Calculated properties

Q: What does r2SCAN+rVV10 give for TeAsI (#156)?
A: The formation energy from the elements is -0.25 eV/atom.

Q: What does DFT-HSE06 give for Ta₂PtPd (#38)?
A: The formation energy from the elements is -0.48 eV/atom.

Task: estimate the DFT-r2SCAN result for LaPt2Si (R-3m).
Answer: formation energy from the elements -1.11 eV/atom

Task: estimate the DFT-HSE06 result for MgLaZn2In (I-4m2) (remark: doubtful: it includes the strain energy of another functional's geometry).
Answer: formation energy from the elements -0.42 eV/atom